## low-density amorphous InGaZnO₄ (5.53 g/cm³), O atom (bonded to 1 In, 2 Ga and 1 Zn; 3.70 Å from the defect) at interstitial H (charge +1; as a hydroxyl; nearest metals In at 2.6 Å, In at 2.6 Å, In at 2.7 Å, Ga at 2.8 Å and Ga at 2.8 Å)
r²SCAN results
remark: not checked against measurements; a learned potential made the glass; includes a lasting rearrangement of the glass; without the cell's charged background, about 0.2 eV higher per unit of positive charge; with the core hole its sign may differ
O 1s XPS binding energy shift (initial-state approximation) referenced to the mean of all O sites in the defect-free film: 1.17 eV
ΔE_B(O 1s, initial state) with respect to the same site in the defect-free cell: 0.02 eV